Computed values

crystal & symmetry & case & method & remark & ΔE_f [eV] \\
\hline
tetragonal B2 Ga1 In1 N4 & I-4, #82 & neutral antisite In on the B sublattice (site 2 of 2), 32-atom host supercell, chemical potentials taken from the elemental phases & SevenNet-0 (machine-learned potential) & - & 4.92 \\
cubic Cu1 Ni1 Si1 & F-43m, #216 & neutral antisite Cu on the Ni sublattice, 24-atom host supercell, chemical potentials taken from the elemental phases & PBEsol & - & 0.67 \\
rhombohedral Al1 Cd1 O4 Sc1 & R3m, #160 & neutral Cd vacancy defect, 28-atom host supercell, chemical potentials taken from the elemental phases & SevenNet-0 (machine-learned potential) & - & 4.10 \\
Ga1 N1 & - & neutral Ga self-interstitial, 36-atom supercell, Ga-rich conditions & PBE & doubtful: it includes the strain energy of another functional's geometry & 9.59 \\
Ag6SnSb & Pmm2 & neutral Sb-on-Ag antisite (site 3 of 4), 32-atom cell, from the pure elements & AM05 & doubtful: it includes the strain energy of another functional's geometry & 0.59 \\
SnPtS4 & P2/m & neutral S vacancy (next to 1 Pt and 2 Sn), 24-atom cell, from the pure elements & PET-OMat-S+D3(BJ) (machine-learned potential) & - & 1.97 \\
orthorhombic Al1 N8 Sc7 & Cmmm, #65 & neutral antisite Al on the Sc sublattice (site 3 of 3), 32-atom host supercell, chemical potentials taken from the elemental phases & PBE & doubtful: it includes the strain energy of another functional's geometry & 1.94 \\
KBBF (KBe2BO3F2) & - & neutral B vacancy defect, 36-atom host supercell, chemical potentials taken from the elemental phases & MACE-MPA-0+D3(BJ) (machine-learned potential) & - & 10.78 \\